DFT results

Formula, Method, "Shortest interfacial N–Mo bond, adsorbate N to surface Mo [Å]", N–H bond distance in the adsorbate [Å]
NH/Mo(321) adsorption system, rev-vdW-DF2, 2.06, 1.03